antiferrodistortive strontium titanium trioxide, magnesium–fluorine defect pair (Mg(Ti)–F(O)), charge 0, spin 1/2, on the O site with 4 Sr and 2 Ti at a mean 2.49 Å, about C1 symmetry, nucleus: Ti with 6 O at 1.85 to 2.09 Å, 2.02 Å from the atom with the most spin / HSE06 (remark: this charge is never the stable one; some of the distortion may be the host's own) / isotropic hyperfine parameter a for ⁴⁷Ti 3.85 MHz / ⁴⁷Ti anisotropic hyperfine coupling b (A∥ = a + 2b) -0.28 MHz / CQ(⁴⁷Ti) 15.7 MHz / quadrupolar asymmetry parameter ηQ 0.23 / site spin magnetisation (Voronoi-cell integration) -0.032 electrons / atomic s spin population ρs (PAW sphere) -0.002 electrons
rutile TiO2 [P42/mnm], Ag on Ti's site, charge -2, spin 1/2, about C2h symmetry, nucleus: Ti with 6 O at 1.85 to 2.00 Å, 3.58 Å from the atom with the most spin, mean of 4 alike / HSE06 (remark: hardly checked against measurements for such a metal) / isotropic hyperfine parameter a for ⁴⁷Ti 0.27 MHz / ⁴⁷Ti anisotropic hyperfine coupling b (A∥ = a + 2b) -0.22 MHz
zircon-type hafnium(IV) silicate, titanium dopant on a hafnium site (Ti(Hf)), charge -2, spin 1, about Cs symmetry, nucleus: Ti with 8 O at 2.12 to 2.71 Å, part of the defect and with the most spin / PBEsol on HSE06 geometries (remark: transition-metal guests' couplings missed their lab check; much of the isotropic part may be the PAW potential's error; the orbital term is left out, and may be large) / isotropic hyperfine parameter a for ⁴⁷Ti 32.7 MHz